Computed values

compound, space group, system, theory, result
Mn2ZnGa, "P4/mmm, #123", -, PBEsol+DMFT, largest lasting moment of a d shell in the paramagnet 2.985 μB; largest instantaneous moment of a d shell 3.263 μB
NbTi3O8, "Pmm2, #25", -, PBEsol+DMFT, largest lasting moment of a d shell in the paramagnet 0.100 μB; largest instantaneous moment of a d shell 1.361 μB
L12 MnPt3, -, "Ru-for-Pt substitution (Ru_Pt), 1 in 24", PBEsol+DMFT, largest lasting moment of a d shell in the paramagnet 3.941 μB; largest instantaneous moment of a d shell 4.049 μB
CrAl7, Fm-3m, "neutral He interstitial, 32-atom cell", PBEsol+DMFT, largest lasting moment of a d shell in the paramagnet 2.989 μB; largest instantaneous moment of a d shell 3.364 μB
ZrTiF6, "R-3m, #166", -, PBEsol+DMFT, largest lasting moment of a d shell in the paramagnet 1.940 μB; largest instantaneous moment of a d shell 2.003 μB
Ta2NbAsP2, Amm2, -, PBEsol+DMFT, largest lasting moment of a d shell in the paramagnet 0.033 μB; largest instantaneous moment of a d shell 1.716 μB; mass enhancement of the quasiparticles 1.031
V2FePt3, -, "(010) slab, about 11 Å thick ({110} on the underlying tetragonal axes), with Co for the outermost Pt", PBEsol+DMFT, largest lasting moment of a d shell in the paramagnet 0.865 μB; largest instantaneous moment of a d shell 2.175 μB; mass enhancement of the quasiparticles 1.944
HgCrF6, "R-3, #148", "neutral Ar in an interstitial position (Ar_i), 32-atom cell", PBEsol+DMFT, largest lasting moment of a d shell in the paramagnet 2.866 μB; largest instantaneous moment of a d shell 3.011 μB
MoSi3C4, "Pmm2, #25", -, PBEsol+DMFT, largest lasting moment of a d shell in the paramagnet 0.389 μB; largest instantaneous moment of a d shell 1.797 μB
Ti4WRu3, P4/mmm, -, PBEsol+DMFT, largest lasting moment of a d shell in the paramagnet 0.049 μB; largest instantaneous moment of a d shell 1.579 μB
Fe4Al3Si, "P4/mmm, #123", "Ge-for-Al substitution (Ge_Al) (14-fold site), 1 in 12", PBEsol+DMFT, largest lasting moment of a d shell in the paramagnet 0.530 μB; largest instantaneous moment of a d shell 1.693 μB
MnPd6In, "P4/mmm, #123", -, PBEsol+DMFT, largest lasting moment of a d shell in the paramagnet 4.111 μB; largest instantaneous moment of a d shell 4.194 μB
layered LiRhO2, R-3m, -, PBEsol+DMFT, largest lasting moment of a d shell in the paramagnet 0.042 μB; largest instantaneous moment of a d shell 0.985 μB
TiV3C2AsP, "Cm, #8", -, PBEsol+DMFT, largest lasting moment of a d shell in the paramagnet 0.120 μB; largest instantaneous moment of a d shell 1.781 μB; mass enhancement of the quasiparticles 1.177
beta-zinc pyrovanadate, "C2/m, #12", -, PBEsol+DMFT, largest lasting moment of a d shell in the paramagnet 0.032 μB; largest instantaneous moment of a d shell 1.466 μB
MnCoGe, "P63/mmc, #194", "Mg-for-Co substitution (Mg_Co), 1 in 12", PBEsol+DMFT, largest lasting moment of a d shell in the paramagnet 2.782 μB; largest instantaneous moment of a d shell 3.117 μB
Ir2Co, I4/mmm, "(101) surface, 10.3 Å film", PBEsol+DMFT, largest lasting moment of a d shell in the paramagnet 0.787 μB; largest instantaneous moment of a d shell 1.668 μB; mass enhancement of the quasiparticles 1.609
Mg3N2, Ia-3, "Ni substituting for Mg, 1 in 24", PBEsol+DMFT, largest lasting moment of a d shell in the paramagnet 1.854 μB; largest instantaneous moment of a d shell 1.903 μB
Fe5Al8, "I-43m, #217", -, PBEsol+DMFT, largest lasting moment of a d shell in the paramagnet 1.320 μB; largest instantaneous moment of a d shell 2.057 μB
manganese(II) fluorosulfate (MnS2O6F2), "P-3, #147", "neutral O-site vacancy (V_O), 33-atom cell", PBEsol+DMFT, largest lasting moment of a d shell in the paramagnet 4.857 μB; largest instantaneous moment of a d shell 4.871 μB
CoAl, P3m1, "Cu substituting for Co (site 2 of 4), 25% Cu", PBEsol+DMFT, largest lasting moment of a d shell in the paramagnet 0.544 μB; largest instantaneous moment of a d shell 1.493 μB
RuO2, P42/mnm, -, PBEsol+DMFT, largest lasting moment of a d shell in the paramagnet 0.696 μB; largest instantaneous moment of a d shell 1.675 μB
MnRhNiGa, "F-43m, #216", -, PBEsol+DMFT, largest lasting moment of a d shell in the paramagnet 3.735 μB; largest instantaneous moment of a d shell 3.866 μB
Nb2Te, P4/nmm, "sheet, 1 layer", PBEsol+DMFT, largest lasting moment of a d shell in the paramagnet 0.176 μB; largest instantaneous moment of a d shell 1.757 μB; mass enhancement of the quasiparticles 1.115
Cr2GaSe4, Fd-3m, -, PBEsol+DMFT, largest lasting moment of a d shell in the paramagnet 3.433 μB; largest instantaneous moment of a d shell 3.631 μB
arsenic selenide (As2Se3), "C2/m, #12", "Mn-for-As substitution (Mn_As) (6-fold site), 1 in 12", PBEsol+DMFT, largest lasting moment of a d shell in the paramagnet 4.152 μB; largest instantaneous moment of a d shell 4.252 μB
La2Mn3RhP4, "P-4m2, #115", "neutral Rh on the Mn site (Rh_Mn) (site 3 of 3), 30-atom cell", PBEsol+DMFT, largest lasting moment of a d shell in the paramagnet 2.122 μB; largest instantaneous moment of a d shell 2.741 μB
Fe11Si5, "Pm-3m, #221", "Mn-for-Si substitution (Mn_Si) (site 1 of 3), 1 in 10", PBEsol+DMFT, largest lasting moment of a d shell in the paramagnet 2.733 μB; largest instantaneous moment of a d shell 3.066 μB
Mn4Fe2GeSi, "P-4m2, #115", -, PBEsol+DMFT, largest lasting moment of a d shell in the paramagnet 2.775 μB; largest instantaneous moment of a d shell 3.107 μB
CoPt8, "I4/mmm, #139", -, PBEsol+DMFT, largest lasting moment of a d shell in the paramagnet 1.765 μB; largest instantaneous moment of a d shell 1.989 μB
Sn3PtS7Te, R3m, "Cr substituting for Pt, 1 in 4", PBEsol+DMFT, largest lasting moment of a d shell in the paramagnet 3.078 μB; largest instantaneous moment of a d shell 3.308 μB
Mn3SnGe2, "P6/mmm, #191", -, PBEsol+DMFT, largest lasting moment of a d shell in the paramagnet 2.023 μB; largest instantaneous moment of a d shell 2.662 μB